Task: estimate the the study of adsorption in HSE06 (starting from r2SCAN's structures) result for a (112̄2)-oriented surface of Hf₅Ga₃ (P6₃/mcm, #193).
Answer: HSE06-calculated hydrogen adsorption energy ΔE_H -1.39 eV

Q: What does the study of adsorption in HSE06 (starting from r2SCAN's structures) give for the (110) surface of half-Heusler MgAuSn (F-43m)?
A: The HSE06-calculated hydrogen adsorption energy ΔE_H is -0.109 eV.

Task: estimate the the study of adsorption in HSE06 (starting from r2SCAN+rVV10's structures) result for the (011) surface of ZrAsS (Immm).
Answer: HSE06-calculated hydrogen adsorption energy ΔE_H 0.42 eV

Task: estimate the the study of adsorption in HSE06 (starting from r2SCAN's structures) result for the (100) surface of Pb2Ti3O8 (C2/m).
Answer: HSE06-calculated hydrogen adsorption energy ΔE_H 0.39 eV